First-principles data

compound, system, functional, remark, result
gaseous CFClBr2, name: dibromochlorofluoromethane, r2SCAN-D4//ωB97X-D3(BJ), not checked against measurements, adiabatic ionization energy (the cation is rearranged) 10.10 eV; vertical electron affinity 0.42 eV; adiabatic electron affinity 1.59 eV; anion vertical detachment energy 2.86 eV
gaseous B(CF3)Cl2, name: dichloro(trifluoromethyl)borane, r2SCAN-D4//ωB97X-D3(BJ), -, adiabatic ionization energy 10.82 eV
gaseous Si(SiH3), name: (silyl)silicon, ωB97M-V//ωB97X-D3(BJ), -, adiabatic ionization energy 7.49 eV
gaseous Ta(O)H(OiPr), name: hydrido(isopropoxo)oxotantalum, ωB97M-V//ωB97X-D3(BJ), not checked against measurements, adiabatic ionization energy 7.33 eV
gaseous MgI2, name: magnesium diiodide, B2GP-PLYP-D3(BJ)//ωB97X-D3(BJ), not checked against measurements, adiabatic ionization energy 9.54 eV; vertical electron affinity 0.51 eV; adiabatic electron affinity 1.26 eV; anion vertical detachment energy 1.95 eV
gaseous SiMe2(CH2Ph), name: (benzyl)dimethylsilicon, ωB97M-V//ωB97X-D3(BJ), not checked against measurements, adiabatic ionization energy (the cation is rearranged) 5.65 eV
gaseous MoBr5, name: molybdenum pentabromide, r2SCAN-D4//ωB97X-D3(BJ), not checked against measurements; a ground state's spin is unsure, adiabatic ionization energy 8.48 eV
gaseous LaCl(SH), name: chloro(sulfanyl)lanthanum, ωB97M-V//ωB97X-D3(BJ), not checked against measurements, adiabatic ionization energy 5.68 eV